Q: What does PBEsol give for Al-site In (next to 8 Al and 4 Ta) in Ta-Al compound Ta₃Al₅ (P4/mmm) (1 out of 20)?
A: The electronic density of states near the Fermi level (within about 0.4 eV) is 0.421 states/eV per atom.

Q: What does optB88-vdW give for RuNiAl2 (P4/mmm)?
A: The electronic density of states near the Fermi level (within about 0.4 eV) is 0.358 states/eV per atom.

Q: What does rev-vdW-DF2 give for AgSb₂AlTe₅ (P3m1)?
A: The electronic density of states near the Fermi level (within about 0.4 eV) is 0.263 states/eV per atom.

Task: estimate the PBE result for the (001) facet of Sc-Pt compound Sc₂Pt (Pnma) (16.5 Å thick film).
Answer: electronic density of states near the Fermi level (within about 0.4 eV) 1.062 states/eV per atom

Q: What does PBE give for a neutral lattice vacancy in fcc copper (simulation box of 27 atoms)?
A: The electronic density of states near the Fermi level (within about 0.4 eV) is 0.264 states/eV per atom.

Task: estimate the LAK result for TaWO4 (P-421m).
Answer: electronic density of states near the Fermi level (within about 0.4 eV) 0.338 states/eV per atom

Task: estimate the LDA result for Hg substituting for In in Ag6InSn (Pmm2) (1 in 4).
Answer: electronic density of states near the Fermi level (within about 0.4 eV) 0.311 states/eV per atom

Task: estimate the PBE result for MgPtO₂ (magnesium platinum oxide) (R3̄m).
Answer: electronic density of states near the Fermi level (within about 0.4 eV) 0.728 states/eV per atom

Q: What does r2SCAN give for C-site N in Nb₂CP MAX phase (1 out of 8)?
A: The electronic density of states near the Fermi level (within about 0.4 eV) is 0.347 states/eV per atom.

Task: estimate the PBEsol result for P-site B in diiridium phosphide (Ir₂P) (Fm3̄m) (1 out of 8) (remark: doubtful).
Answer: electronic density of states near the Fermi level (within about 0.4 eV) 0.464 states/eV per atom

Task: estimate the PBE result for L12 Pt₃Ni (remark: doubtful: the average over energy may be far from the value at the Fermi level itself, and can even change the other way).
Answer: electronic density of states near the Fermi level (within about 0.4 eV) 1.486 states/eV per atom

Q: What does r2SCAN give for a sheet of NbSnS₄ (niobium tin sulfide)?
A: The electronic density of states near the Fermi level (within about 0.4 eV) is 0.345 states/eV per atom and the average in-plane Young's modulus of the sheet is 69.28 N/m.